Simulation summary

Calculations on FeN (iron mononitride) (I4̄m2) (biaxially strained by +2.4% in the (001) plane) with SCAN yield a density of states within about 0.4 eV of the Fermi level of 0.536 states/eV per atom. With DFT-PBE, we obtain for a neutral vacancy on the silver sublattice (10-fold site) in BaAg₄Sb₂ (R3̄m) (28-atom simulation cell) a density of states within about 0.4 eV of the Fermi level of 0.190 states/eV per atom. With r2SCAN+D3(BJ)-ATM, we obtain for Ta3Mo3N4 (P4mm) a density of states within about 0.4 eV of the Fermi level of 0.304 states/eV per atom. Calculations on TiTaMoSi₆ (P2) with DFT-PBE yield a density of states within about 0.4 eV of the Fermi level of 0.322 states/eV per atom. With DFT (LDA), we obtain for lead at the vanadium position in Zr₃VN₄ (P4/mmm) (1 of 4 replaced) a density of states within about 0.4 eV of the Fermi level of 0.365 states/eV per atom, a spin polarisation near the Fermi level of 8.57 % and a largest spin moment on one atom of 1.637 μB. With AM05, we obtain for a neutral B vacancy (site 1 of 2) in LiB4Ge (Pmmm) (24-atom cell) a density of states within about 0.4 eV of the Fermi level of 0.204 states/eV per atom. Calculations on the neutral nitrogen interstitial in La₂Pt₃AuSi₄ (C2) (30-atom simulation cell) with DFT (r2SCAN) yield a density of states within about 0.4 eV of the Fermi level of 0.361 states/eV per atom. With optB88-vdW, we obtain for monoclinic barium bismuth oxide (C2/m) a density of states within about 0.4 eV of the Fermi level of 0.055 states/eV per atom. With DFT (LDA), we obtain for ScCuSi (P31m) a density of states within about 0.4 eV of the Fermi level of 0.248 states/eV per atom. Calculations on strontium at the barium position in Ba₂ZrTaO₆ (Cmmm) (1 of 6 replaced) with DFT-PBEsol yield a density of states within about 0.4 eV of the Fermi level of 0.188 states/eV per atom. Calculations on Ag₂F (disilver monofluoride) (P3̄m1) with WC yield a density of states within about 0.4 eV of the Fermi level of 0.115 states/eV per atom. Calculations on a neutral vacancy on the aluminum sublattice in La₂FeAlO₆ (R3̄) (40-atom simulation cell) with DFT-PBEsol (remark: doubtful) yield a density of states within about 0.4 eV of the Fermi level of 0.326 states/eV per atom, a spin polarisation near the Fermi level of -93.79 %, a net spin moment of the cell of 6.998 μB and a largest spin moment on one atom of 1.468 μB. Calculations on a neutral vacancy on the calcium sublattice in CaTaO₃ (Pm3̄m) (40-atom simulation cell) with DFT-PBE yield a density of states within about 0.4 eV of the Fermi level of 0.216 states/eV per atom. With DFT (r2SCAN), we obtain for Ag substituting for Ni (site 1 of 4) in Ti4Ni4GeSi3 (Pm) (25% Ag) (remark: doubtful: the average over energy may be far from the value at the Fermi level itself, and can even change the other way) a density of states within about 0.4 eV of the Fermi level of 0.533 states/eV per atom. Calculations on silver at the tin position in SnSb₂S₂Te₂ (R3̄m) (doped with 25% silver) with DFT (r2SCAN) yield a density of states within about 0.4 eV of the Fermi level of 0.311 states/eV per atom. Calculations on NbW2Mo (Pmmm) with DFT (r2SCAN) yield a density of states within about 0.4 eV of the Fermi level of 0.430 states/eV per atom. Calculations on a neutral Al vacancy in fluorite-type Al2Cu (Fm-3m) (48-atom cell) with DFT-PBEsol (remark: doubtful) yield a density of states within about 0.4 eV of the Fermi level of 0.337 states/eV per atom. With DFT-PBE, we obtain for Si2CGe (R3m) a density of states within about 0.4 eV of the Fermi level of 0.263 states/eV per atom. Calculations on oxygen at the nitrogen position (site 1 of 2) in Ga₃N₂As (P3m1) (1 of 8 replaced) with LAK yield a density of states within about 0.4 eV of the Fermi level of 0.119 states/eV per atom. Calculations on LiMg₁₄Sn (Amm2) with DFT (r2SCAN) yield a density of states within about 0.4 eV of the Fermi level of 0.369 states/eV per atom. Calculations on palladium at the platinum position (10-fold site) in PtNi₃GeSi (P3m1) (doped with 25% palladium) with DFT-PBEsol yield a density of states within about 0.4 eV of the Fermi level of 0.485 states/eV per atom. Calculations on a neutral vacancy on the tungsten sublattice in TiWTaC₃ (Imm2) (30-atom simulation cell) with DFT-PBE yield a density of states within about 0.4 eV of the Fermi level of 0.284 states/eV per atom. Calculations on RhPd (P6̄m2) with DFT (LDA) yield a density of states within about 0.4 eV of the Fermi level of 1.963 states/eV per atom. With DFT-PBEsol, we obtain for a neutral vacancy on the oxygen sublattice (site 4 of 4) in SrCaRu₂O₆ (Amm2) (30-atom simulation cell) a density of states within about 0.4 eV of the Fermi level of 0.654 states/eV per atom. With LAK, we obtain for antimony at the tin position (5-fold site) in LaCu₂Sn₂ (P4/nmm) (doped with 12.5% antimony) a density of states within about 0.4 eV of the Fermi level of 0.289 states/eV per atom. Calculations on Fe substituting for Co in CoB (Pnma) (25% Fe) with DFT-PBEsol yield a density of states within about 0.4 eV of the Fermi level of 0.557 states/eV per atom, a spin polarisation near the Fermi level of -31.08 %, a net spin moment of the cell of 0.875 μB and a largest spin moment on one atom of 0.856 μB. Calculations on tellurium at the selenium position (site 1 of 6) in NbW₃S₂Se₆ (P3m1) (1 of 18 replaced) with DFT (LDA) yield a density of states within about 0.4 eV of the Fermi level of 0.246 states/eV per atom. With optB88-vdW, we obtain for a neutral Se-on-S antisite (site 1 of 4) in Sn2S2SeTe (P3m1) (36-atom cell) a density of states within about 0.4 eV of the Fermi level of 0.287 states/eV per atom. Calculations on tantalum at the hafnium position in HfNb₂CN₂ (P3̄m1) (1 of 4 replaced) with DFT-PBEsol yield a density of states within about 0.4 eV of the Fermi level of 0.378 states/eV per atom. With DFT-PBE, we obtain for a neutral vacancy on the gold sublattice (next to 10 Au and 2 Sn) in Au₅Sn (R32) (24-atom simulation cell) (remark: doubtful) a density of states within about 0.4 eV of the Fermi level of 0.319 states/eV per atom. With rev-vdW-DF2, we obtain for ZrMoS₄ (P6̄m2) a density of states within about 0.4 eV of the Fermi level of 0.186 states/eV per atom. With vdW-DF-C09, we obtain for N substituting for O in OsO2 (P42/mnm) (1 in 16) a density of states within about 0.4 eV of the Fermi level of 0.562 states/eV per atom.